DFT results

isolated Fe⁰–As⁰ atom pair, most stable electronic state found within the spin-unrestricted approach by scalar-relativistic Hartree-Fock (remark: unlike r2SCAN's) => net number of unpaired spins (1.6 Å apart) 3, net number of unpaired spins (1.8 Å apart) 3, net number of unpaired spins (2 Å apart) 3
an isolated pair of neutral Cu and Br atoms, lowest electronic state found, spin-unrestricted by scalar-relativistic r2SCAN => net number of unpaired spins (0.25 Å apart) 2, net number of unpaired spins (0.3 Å apart) 0.00, net number of unpaired spins (0.35 Å apart) 0.00, net number of unpaired spins (0.4 Å apart) 0.00, net number of unpaired spins (0.45 Å apart) 4, net number of unpaired spins (0.5 Å apart) 2
an isolated pair of neutral Na and Cs atoms, lowest electronic state found, spin-unrestricted by scalar-relativistic r2SCAN => net number of unpaired spins (1.2 Å apart) 0.00, net number of unpaired spins (1.3 Å apart) 0.00, net number of unpaired spins (1.4 Å apart) 0.00, net number of unpaired spins (1.5 Å apart) 0.00, net number of unpaired spins (1.6 Å apart) 0.00, net number of unpaired spins (1.8 Å apart) 0.00
isolated Zr⁰–Pt⁰ atom pair, most stable electronic state found within the spin-unrestricted approach by scalar-relativistic PBE0 (remark: unlike r2SCAN's) => net number of unpaired spins (0.35 Å apart) 2, net number of unpaired spins (0.4 Å apart) 0.00
an isolated pair of neutral Ni and Ta atoms, lowest electronic state found, spin-unrestricted by scalar-relativistic LDA (remark: unlike r2SCAN's) => net number of unpaired spins (0.4 Å apart) 1, net number of unpaired spins (0.45 Å apart) 1, net number of unpaired spins (0.7 Å apart) 3
isolated Cr⁰–Lu⁰ atom pair, most stable electronic state found within the spin-unrestricted approach by scalar-relativistic MP2 (remark: unlike r2SCAN's) => net number of unpaired spins (1.5 Å apart) 1, net number of unpaired spins (1.8 Å apart) 5, net number of unpaired spins (2.4 Å apart) 7
isolated Na⁰–Kr⁰ atom pair, most stable electronic state found within the spin-unrestricted approach by scalar-relativistic r2SCAN => net number of unpaired spins (0.5 Å apart) 1, net number of unpaired spins (0.6 Å apart) 1, net number of unpaired spins (0.7 Å apart) 1, net number of unpaired spins (0.8 Å apart) 1, net number of unpaired spins (0.9 Å apart) 1, net number of unpaired spins (1 Å apart) 1
an isolated pair of neutral Sr and Tl atoms, lowest electronic state found, spin-unrestricted by scalar-relativistic PBE0 (remark: unlike r2SCAN's) => net number of unpaired spins (0.6 Å apart) 3, net number of unpaired spins (2.8 Å apart) 1
isolated Li⁰–Co⁰ atom pair, most stable electronic state found within the spin-unrestricted approach by scalar-relativistic LDA (remark: unlike r2SCAN's) => net number of unpaired spins (1 Å apart) 0.00, net number of unpaired spins (1.1 Å apart) 0.00
an isolated pair of neutral Ta atoms, lowest electronic state found, spin-unrestricted by scalar-relativistic r2SCAN => net number of unpaired spins (1.6 Å apart) 2
isolated Mn⁰–Ge⁰ atom pair, most stable electronic state found within the spin-unrestricted approach by scalar-relativistic ωB97M-V (remark: unlike r2SCAN's) => net number of unpaired spins (1.4 Å apart) 3
isolated Cl⁰–Ca⁰ atom pair, most stable electronic state found within the spin-unrestricted approach by scalar-relativistic CCSD(T) (remark: unlike r2SCAN's) => net number of unpaired spins (1 Å apart) 1
isolated Pd⁰–Re⁰ atom pair, most stable electronic state found within the spin-unrestricted approach by scalar-relativistic MP2 (remark: unlike r2SCAN's) => net number of unpaired spins (0.4 Å apart) 3, net number of unpaired spins (1.1 Å apart) 3, net number of unpaired spins (1.6 Å apart) 1
homonuclear pair of neutral selenium atoms in isolation, most stable electronic state found within the spin-unrestricted approach by scalar-relativistic r2SCAN => net number of unpaired spins (1.2 Å apart) 2, net number of unpaired spins (1.3 Å apart) 2, net number of unpaired spins (1.4 Å apart) 2, net number of unpaired spins (1.5 Å apart) 2, net number of unpaired spins (1.6 Å apart) 2, net number of unpaired spins (1.8 Å apart) 2
isolated Ti⁰–Cd⁰ atom pair, most stable electronic state found within the spin-unrestricted approach by scalar-relativistic LDA (remark: unlike r2SCAN's) => net number of unpaired spins (0.6 Å apart) 2
an isolated pair of neutral Li atoms, lowest electronic state found, spin-unrestricted by scalar-relativistic r2SCAN => net number of unpaired spins (0.6 Å apart) 2, net number of unpaired spins (0.7 Å apart) 2, net number of unpaired spins (0.8 Å apart) 2, net number of unpaired spins (0.9 Å apart) 2, net number of unpaired spins (1 Å apart) 2, net number of unpaired spins (1.1 Å apart) 2
an isolated pair of neutral Se and Zr atoms, lowest electronic state found, spin-unrestricted by scalar-relativistic r2SCAN => net number of unpaired spins (0.7 Å apart) 0.00, net number of unpaired spins (0.8 Å apart) 0.00, net number of unpaired spins (0.9 Å apart) 0.00, net number of unpaired spins (1 Å apart) 0.00, net number of unpaired spins (1.1 Å apart) 2, net number of unpaired spins (1.2 Å apart) 4
isolated He⁰–F⁰ atom pair, most stable electronic state found within the spin-unrestricted approach by scalar-relativistic r2SCAN => net number of unpaired spins (0.05 Å apart) 1, net number of unpaired spins (0.07 Å apart) 1, net number of unpaired spins (0.1 Å apart) 1, net number of unpaired spins (0.125 Å apart) 1, net number of unpaired spins (0.15 Å apart) 1, net number of unpaired spins (0.2 Å apart) 1
isolated Mg⁰–Ru⁰ atom pair, most stable electronic state found within the spin-unrestricted approach by scalar-relativistic r2SCAN (remark: spin-contaminated, so the true ground state's may differ) => net number of unpaired spins (0.6 Å apart) 0.00, net number of unpaired spins (0.7 Å apart) 0.00
homonuclear pair of neutral manganese atoms in isolation, most stable electronic state found within the spin-unrestricted approach by scalar-relativistic MP2 (remark: less sure, as one determinant describes the pair poorly; unlike r2SCAN's) => net number of unpaired spins (2.4 Å apart) 12
isolated Li⁰–Ne⁰ atom pair, most stable electronic state found within the spin-unrestricted approach by scalar-relativistic r2SCAN => net number of unpaired spins (0.25 Å apart) 1, net number of unpaired spins (0.3 Å apart) 1, net number of unpaired spins (0.35 Å apart) 1, net number of unpaired spins (0.4 Å apart) 1, net number of unpaired spins (0.45 Å apart) 1, net number of unpaired spins (0.5 Å apart) 1
an isolated pair of neutral K and Kr atoms, lowest electronic state found, spin-unrestricted by scalar-relativistic r2SCAN => net number of unpaired spins (2 Å apart) 1, net number of unpaired spins (2.2 Å apart) 1, net number of unpaired spins (2.4 Å apart) 1, net number of unpaired spins (2.6 Å apart) 1, net number of unpaired spins (2.8 Å apart) 1, net number of unpaired spins (3 Å apart) 1
isolated Sr⁰–Lu⁰ atom pair, most stable electronic state found within the spin-unrestricted approach by scalar-relativistic Hartree-Fock (remark: unlike r2SCAN's) => net number of unpaired spins (0.4 Å apart) 3, net number of unpaired spins (0.8 Å apart) 3, net number of unpaired spins (0.9 Å apart) 3, net number of unpaired spins (1.1 Å apart) 5, net number of unpaired spins (1.2 Å apart) 3, net number of unpaired spins (2.2 Å apart) 1
an isolated pair of neutral Li and Os atoms, lowest electronic state found, spin-unrestricted by scalar-relativistic Hartree-Fock (remark: unlike r2SCAN's) => net number of unpaired spins (1.2 Å apart) 3